Calculated properties

- glassy GeTeSe (atomic ratio Ge:Te:Se = 33:61:6): r2SCAN with HSE06's shift (remark: a learned potential made the glass; this method failed a lab check: Tauc gap, between like materials) theoretical E_Tauc 0.520 eV
- amorphous Al75Mg25 oxide: r2SCAN+rVV10 (remark: a learned potential made the glass) mass density (ρ) 3.019 g/cm^3, elastic modulus 138 GPa, mean cationic coordination number ⟨CN⟩ 4.51, average bond length 1.854 angstrom, formation energy per atom (E_form) -3.16 eV/atom
- glassy Hf–La–O–N (26.4 at.% Hf, 12.4 at.% La, 40.3 at.% O and 20.8 at.% N): r2SCAN+rVV10 (remark: a learned potential made the glass) mass density (ρ) 8.510 g/cm^3, elastic modulus 118 GPa, mean cationic coordination number ⟨CN⟩ 6.05, average bond length 2.261 angstrom, formation energy per atom (E_form) -3.01 eV/atom
- glassy Si₁₈.₇B₁₂.₇Ba₆O₆₂.₅: r2SCAN+rVV10 (remark: a learned potential made the glass) mass density (ρ) 2.919 g/cm^3, elastic modulus 49.6 GPa, mean cationic coordination number ⟨CN⟩ 4.25, average bond length 1.902 angstrom, formation energy per atom (E_form) -2.90 eV/atom
- glassy Si₂₁.₉Y₁₀.₆Li₅.₃O₆₂.₃: r2SCAN with HSE06's shift (remark: a learned potential made the glass) theoretical E_Tauc 6.52 eV, refractive index at 633 nm 1.652
- glassy Al₇.₃Si₃.₅Te₂₃.₈O₆₅.₅: r2SCAN+rVV10 (remark: a learned potential made the glass) mass density (ρ) 4.828 g/cm^3, elastic modulus 56.4 GPa, mean cationic coordination number ⟨CN⟩ 3.99, average bond length 1.871 angstrom, formation energy per atom (E_form) -1.68 eV/atom
- glassy GeSeS (atomic ratio Ge:Se:S = 40:24:36): DFT-r2SCAN (remark: a learned potential made the glass) static relative permittivity 11.7
- amorphous As51Se49: r2SCAN+D3 (remark: a learned potential made the glass) formation energy per atom (ΔEf) -0.00894 eV/atom